Task: estimate the r²SCAN result for the recoil ejection of O from the surface of fluorinated monoclinic ZrO2(-111) with 18.0 × 10¹⁴ F atoms/cm² (kick 50° from the outward normal at a random open azimuth to the O atom, which has 3 O-Zr bonds to the surface and lies 1.89 Å below the highest atom, 1.33 nm² cell at 0 K).
Answer: mean length of its O-Zr bonds to the surface (before the kick) 2.06 Å, Bader charge of the kicked O (before the kick) -1.26 e and mean Bader charge of the Zr bonded to it (before the kick) 2.75 e